First-principles data

Q: What does transition-state theory on r2SCAN+rVV10 (no better than guessing on published processes) give for the initial uptake of bis(ethylcyclopentadienyl)ruthenium after the inhibitor bis(dimethylamino)dimethylsilane (100 Pa; a full layer wherever it stays) on TiN(111), with a full layer of O in the places of the next N, and H on one O in three versus methylated amorphous SiO2 (a model of SiOCH), with 2.8 Si-CH3 and 1.4 OH per nm² (precursor gas at 10 Pa) (remark: this method missed its lab check on sticking probabilities; first steps on ideal surfaces, not a film's selectivity; one patch of a glass that a learned potential made; the limits are for a further step that takes 1 s or no time; the slab may have a lower form; this approach missed its lab check on selectivity; uptake on SiOCH may be too high; uptake on oxidised TiN is rough)?
A: The lower bound on log₁₀(r_TiN,ox/r_SiOCH) for oxidized TiN at 150 °C is 11.5 and the log10 of the oxidized-TiN/SiOCH uptake rate ratio, upper limit, at 150 °C is 28.1.

Task: estimate the DFT (r2SCAN) result for 4H-SiC (P63mc) with B on 2.78% of the C sites (1.3×10²¹ cm⁻³) (periodic array of neutral dopants, site beside 4 Si (quasi-cubic), at the undoped r2SCAN lattice, site symmetry 3m, no spin-orbit coupling) (remark: not checked against measurements; another form is close in energy, and other methods may prefer it; its carriers are neither clearly free nor bound; the valence band edge is ill-defined).
Answer: calculated ⟨E⟩ − Ev of the majority-spin impurity band in the bandgap 0.07 eV, calculated lower edge of the majority-spin in-gap impurity band relative to the VBM -0.29 eV, calculated height of the majority-spin in-gap dopant band top above the VB edge 0.29 eV, occupancy of the majority-spin in-gap impurity band 77 %, B character of the majority-spin in-gap impurity band 17 % and weight of the majority-spin in-gap impurity band on the neighbors of B 16 %

Task: estimate the hybrid DFT (HSE06) result for oxygen-vacancy–sulfur complex near the interface of an amorphous Al₂O₃ film on amorphous In₃GaZn₂O₈ (0.4 Å into the a-Al₂O₃ from interface 1) (remark: one site in one model; a lower structure may be missing; the passivant doesn't stay bonded at the defect; its depth differs with its charge; not checked against measurements).
Answer: passivation reaction energy (negative if exothermic) exchanging atoms with orthorhombic S8 (Fermi level at mid-gap of amorphous In3GaZn2O8) 1.30 eV and passivation reaction energy ΔE (reactant H₂S, product H₂, negative if exothermic), EF at amorphous In₃GaZn₂O₈ midgap 1.73 eV

Q: What does r2SCAN+rVV10 give for (1,3-cyclohexadiene)(p-cymene)ruthenium adsorbed on bare Ru(0001) (1.01 nm² cell) (remark: crowded by its periodic images; the adsorbed molecule has a nearly broken bond)?
A: The closest Ru···Ru contact between the adsorbed molecule and the surface is 2.35 Å, the shortest C–Ru distance between the molecule and the surface (C in the molecule, Ru in the surface) is 2.17 Å, the largest relative Ru–C bond length change (elongation) in the adsorbed molecule is 107 % and the Bader charge of the adsorbate is -0.64 e.

Q: What does r2SCAN with semicore states give for a Zn atom (bonded to 4 O at 1.91 to 2.06 Å) in amorphous ternary oxide containing indium and zinc in a mole ratio of 1 to 3 (quenched, defect-free, sample ID 3) (remark: such values missed their lab check; a learned potential made the glass)?
A: The C_Q(⁶⁷Zn) is 19.0 MHz.

Q: What does RPBE//rev-vdW-DF2 give for N₂O* dissociation to N₂* + O* at the (111) surface of nickel (remark: the reactant is unbound in this method, so this means little)?
A: The Ea from the adsorbed reactant is 0.12 eV.

Q: What does LAK ΔSCF on r2SCAN geometries give for an O atom (of a hydroxyl; neighbours In at 2.17 Å (which has 5 O), In at 2.32 Å (6 O), In at 2.34 Å (6 O); H at 0.974 Å; 0.97 Å from the defect) at interstitial H (charge +1; as a hydroxyl; nearest metals Zn at 2.4 Å, In at 2.4 Å, In at 2.7 Å, In at 2.8 Å and In at 3.0 Å) in amorphous 4:2:3 indium-gallium-zinc oxide (remark: a learned potential made the glass; without the cell's charged background, about 0.2 eV higher per unit of positive charge)?
A: The ΔBE(O 1s) relative to the O mean in the defect-free film is 1.30 eV.

Q: What does ωB97M-V//r2SCAN+rVV10 give for the reaction Al* + F* + CH4(g) → Al(CH3)* + HF(g) at a top Al atom (originally bonded to 5 F) on alpha-AlF₃ (01-12), 5-fold coordinated site (1.92 nm^2 surface supercell) (remark: not checked against measurements; a state may be metastable)?
A: The reaction energy of ligand uptake is 2.79 eV.

Task: estimate the rev-vdW-DF2 result for W-site Hf paired with a neighbouring Se vacancy in free-standing ML 2H-WSe₂.
Answer: q at EF = E_VBM + Eg/2 -1 e

Task: estimate the ωB97M-V/C-PCM//B3LYP-D4 with no outer waters result for the complexation equilibrium [Ba(H₂O)₉]²⁺ + C₂H₄NO₂⁻ ⇌ [Ba(C₂H₄NO₂)(H₂O)₈]⁺ + H₂O in water (ligand, in any protonation state: glycinate) (remark: the same calculation in ωB97M-V/SMD missed its lab check).
Answer: log10 of the stability constant at 25 °C 6.0

Q: What does optB88-vdW//rev-vdW-DF2 give for the reaction Ni(tmeda)Cl2(g) + 2 SiH2I2(g) → NiSi(s) + tmeda(g) + SiCl2(g) + 2 H2(g) + 2 I2(g) (tmeda: tetramethylethylenediamine) (remark: this method missed its lab check, putting depositions too far uphill)?
A: The ΔEel for the reaction is 2.19 eV, the reaction free energy at 200 °C with each gas at 1 bar is 0.05 eV, the reaction free energy at 300 °C with each gas at 1 bar is -0.34 eV and the reaction free energy at 400 °C with each gas at 1 bar is -0.73 eV.

Q: What does DFT (r2SCAN) give for substitutional Si at the Al site of the Σ5 (310)[001] symmetric tilt grain boundary in CsCl-type IrAl (Al substitutional site, 1.3 Å off the boundary plane, 1 solute/0.85 nm²) (remark: not checked against measurements)?
A: The energy of the segregated solute minus that of the solute on a substitutional site in bulk IrAl is -0.78 eV.

Task: estimate the r2SCAN + Landauer transport result for the C40 TaSi2(0001) / 7 atomic planes of N-terminated rock-salt TiN(111) / C40 TaSi2(0001) junction (listed from the bottom up, matched at 3:7:3 surface cells, strained by up to 3%, each crystal's close-packed rows turned from the last one's by 17° then 17°) (remark: this method missed its lab check on sharp joins of pure metals; an idealized interface).
Answer: specific resistance (resistance × area) 6.20 fΩ m², mean electron reflectance 68.2 % and Landauer conductance per unit area 0.1099 ×10¹⁵ S/m²

Task: estimate the HSE06 on r2SCAN geometries result for an In atom (bonded to 6 O at 2.09 to 2.41 Å) in amorphous In₂O₃ (a-In₂O₃) (quenched, defect-free, sample ID 1) (remark: such values missed their lab check, which had only other elements; a learned potential made the glass).
Answer: ¹¹⁵In nuclear quadrupole coupling constant (C_Q) 277 MHz

Q: What does DFT (r2SCAN) give for the O atom (of those within 4 Å) whose 1s level changes most at an O vacancy (charge 0) in low-density amorphous InGaZnO₄ (5.24 g/cm³) (remark: such values missed their lab check; a learned potential made the glass; some sites aren't minima in HSE06; some sites include a lasting rearrangement of the glass)?
A: The mean absolute ¹⁷O NQCC (C_Q) for the 5 sites with a first coordination shell of 1 In and 2 Ga is 4.92 MHz and the size of the quadrupole coupling C_Q of ¹⁷O (mean over the 7 sites where it's bonded to 1 In, 1 Ga and 1 Zn) is 4.44 MHz.

Q: What does rev-vdW-DF2 with HSE06 band edges give for interstitial K in 2H-WS2 (P63/mmc) (with the pure elements as reservoirs) (remark: a lower state may be missing; not converged with the cell's size; not checked against measurements)?
A: The defect formation energy with EF halfway between the VBM and CBM is 1.25 eV and the lowest-formation-energy charge state at midgap is 1 e.

Q: What does r2SCAN+rVV10 give for a gain peak (mostly the Ge-H stretch of GeH bonded to Ge and two Si) in the infrared difference spectrum (after less before, reacting groups only, field normal to the surface, 20 cm-1 line width) of the step Si-H* + Hf(NMe2)4 → Si-Hf(NMe2)3* + HNMe2 on hydrogen-covered (100) face of Si₀.₅Ge₀.₅ (2×1 phase, one H bound to each dimer atom) (supercell cross-section 1.2 nm²) (remark: one random arrangement of the alloy; the product may have lower forms)?
A: The harmonic vibrational wavenumber ν̃ is 2045 cm-1.

Q: What does ωB97M(2) with measured sublimation enthalpies and rev-vdW-DF2's formation energy of the solid give for the reaction MoOCl4(g) + 2 Si2Cl6(g) + 5 H2(g) → MoSi2(s) + SiCl4(g) + SiCl3OH(g) + 9 HCl(g) (remark: the same calculation in ωB97M-V missed its lab check)?
A: The enthalpy change of the reaction at 298 K is 0.45 eV.

Q: What does PBEsol ΔSCF on r2SCAN+rVV10 geometries give for a C atom (bonded to 2 H, N and C; one of 2 alike) of intact adsorbed HNEt2 on OH-terminated amorphous Al₂O₃ (7.2 OH nm⁻²) (coverage = 0.90/nm2) (remark: one small patch, and a learned potential made the glass; the surface is metastable, as it has a lower form)?
A: The C 1s binding energy (referenced to the vacuum level of the adsorbate-free surface, calibrated to one measured line) is 291.47 eV.

Q: What does PBE0-D3(BJ)/SMD//B3LYP-D4 with no outer waters and a literature proton hydration energy give for the aqueous-phase deprotonation step [NbO(C₆H₅O₂)(OH)₂(H₂O)] → [NbO(C₆H₄O₂)(OH)₂(H₂O)]⁻ + H⁺ (ligand, in any protonation state: catecholate) (remark: the same calculation in ωB97M-V/SMD missed its lab check; the method's mean absolute error on like measurements is 4.1 log units)?
A: The −log₁₀ Ka (T = 25 °C) is 1.5.

Task: estimate the r2SCAN+rVV10 result for S-covered Cu(111) at a coverage of 13.7 S atoms/nm², starting from the clean surface (0.66 nm^2 surface supercell) (remark: a rebuilt layer, which a real surface needn't reach).
Answer: ⟨Q_Bader⟩ for added S bound to 5 Cu, the highest of which is more than 0.6 Å above it -0.78 e and ⟨d(S–Cu)⟩ for added S with 5-fold Cu coordination and at least one bonded Cu more than 0.6 Å above it 2.295 Å

Q: What does scalar-relativistic PBE0 give for an isolated pair of neutral N and Bi atoms (lowest electronic state found, head-on collision, by centre-of-mass energy) (remark: not checked against measurements; lacks spin-orbit coupling, which matters here)?
A: The internuclear separation at closest approach for E = 1 eV is 1.554 Å, the internuclear separation at closest approach for E = 3 eV is 1.496 Å, the internuclear separation at closest approach for E = 10 eV is 1.368 Å, the internuclear separation at closest approach for E = 30 eV is 1.191 Å, the internuclear separation at closest approach for E = 100 eV is 0.943 Å and the internuclear separation at closest approach for E = 300 eV is 0.711 Å.

Q: What does hybrid DFT (HSE06) give for a Si atom (bonded to 4 N at 1.65 to 1.84 Å; 5.1 Å into the amorphous Si3N4 from the interface at the Ga face (0001) of GaN) in a stack of GaN with Si₃N₄ films on its polar faces (remark: one small model of the interface)?
A: The silicon partial atomic charge (IAO scheme, ground state) is 1.47 e.

Q: What does ωB97M-V//ωB97X-D3(BJ) give for the gas-phase electron-impact dissociative ionization e + GaCl₃(C₂H₄) → GaCl₂(C₂H₄)⁺ + Cl + 2e (remark: not checked against measurements)?
A: The 0 K thermochemical threshold energy is 11.23 eV.

Task: estimate the transition-state theory on r2SCAN+rVV10 result for H2 adsorbed on a full inhibitor layer of acetylacetone (enol) (bound by Hacac → C5H7O2* + ½ H2; 3.4 per nm²) on bare TiN(100) (1.78 nm² cell, gas at 10 Pa) (remark: this method missed its lab check on layers' densities and losses).
Answer: log₁₀ of the equilibrium fractional surface coverage of the undissociated molecule at 250 °C, reactions excluded -8.4

Task: estimate the DFT (r2SCAN) result for the P(O) defect in monoclinic HfO₂ (P2₁/c) (charge -1, at a 3-fold site of O, C1 symmetry, atom: the defect's P, with 4 Hf and 7 O as neighbours).
Answer: on-site force constant along the stiffest axis (all other atoms fixed) 31.9 eV/Å², on-site IFC (intermediate axis, other atoms fixed) 12.1 eV/Å² and smallest eigenvalue of the on-site force-constant matrix with all other atoms held fixed 9.25 eV/Å²

Q: What does DFT (LDA) give for P42/nmc ZrO₂ containing 6.25 cation% Gd, 6.25 cation% Ga and compensating vacancies on 3.12% of O sites (relaxed lattice parameters and positions (zero stress), one Zr₂₈Gd₂Ga₂O₆₂ SQS, no configurational averaging) (remark: not checked against measurements)?
A: The ε∞ (mean) is 5.40.

Q: What does scalar-relativistic Hartree-Fock give for the N + Lu system (two neutral atoms in free space) (spin treatment: unrestricted, state: lowest found) (remark: unlike r2SCAN's)?
A: The net number of unpaired electrons at 1 Å is 2, the net number of unpaired electrons at 1.1 Å is 2, the net number of unpaired electrons at 1.2 Å is 2, the net number of unpaired electrons at 1.5 Å is 2 and the net number of unpaired electrons at 1.6 Å is 2.

Task: estimate the r2SCAN+rVV10 result for interstitial Co in 2H-MoS2 (P63/mmc) (remark: a lower state may be missing).
Answer: number of unpaired electrons (q = +1) 2, number of unpaired electrons (q = 0) 1, number of unpaired electrons (q = -1) 0.0, local magnetic moment on the Co atom in charge state +1, within its PAW sphere 1.61 μ_B and local magnetic moment on the Co atom in charge state 0, within its PAW sphere 0.80 μ_B

Q: What does CCSD(T)//ωB97X-D3(BJ) give for the VO(NH₂)₂⁻ + NH₂ channel of dissociative attachment to VO(NH₂)₃ in the gas phase (remark: not checked against measurements; some of this molecule's thresholds have a large triples correction)?
A: The 0 K thermochemical threshold energy is 2.60 eV.

Q: What does HSE06 on r2SCAN geometries give for an In atom (neighbours O at 2.11, 2.15, 2.17, 2.19 and 2.20 Å; H at 2.39 Å; nearest metal In at 3.28 Å; 2.39 Å from the defect) at interstitial H (charge 0; as H on metal; nearest metals Zn at 1.7 Å, In at 2.4 Å, Zn at 2.8 Å, In at 2.9 Å and Zn at 3.1 Å) in amorphous ternary oxide containing indium and zinc in a mole ratio of 1 to 2 (remark: a learned potential made the glass; the structure isn't a minimum in HSE06; this method's Ga and In couplings were 30 to 70% too small in two measured radicals; the isotropic part lacks core polarization; this form is never the stable one in HSE06)?
A: The isotropic hyperfine constant A_iso of ¹¹⁵In is -110 MHz, the ¹¹⁵In hyperfine coupling tensor principal component (smallest in magnitude) is -99.0 MHz, the intermediate-magnitude principal value of the ¹¹⁵In hyperfine tensor is -116 MHz and the largest-magnitude principal value of the ¹¹⁵In hyperfine tensor is -116 MHz.

Task: estimate the r2SCAN on HSE06 geometries result for the (Va(Mg) + Hᵢ) complex in MgO (charge +1, spin 1, about Cs symmetry, nucleus: O with 6 Mg at 2.08 to 2.14 Å, 2.94 Å from the atom with the most spin, mean of 4 alike) (remark: HSE06, which gave the structure, may spread the hole too far).
Answer: e²qQ/h for ¹⁷O -0.74 MHz and N↑ − N↓ in the atom's Voronoi cell 0.036 electrons